Task: estimate the RPBE ΔSCF on r2SCAN+rVV10 geometries result for a surface Ir atom (bonded to 9 Ir, and to Zr of the adsorbate; 0.1 Å above the adsorbate-free surface's top heavy atom) beside reacted ZrCp(NMe2)3 (split into C9H17N2Zr (on Ir) and C2H6N (on Ir)) on Ir(111) (clean surface) (adsorbate coverage of 0.98 per nm²) (remark: its lab check passed, but had no case like this; other products may be lower).
Answer: BE(Ir 4f7/2) relative to the Fermi edge with single-line experimental calibration 60.36 eV and Ir 4f7/2 BE shift from the substrate signal -0.44 eV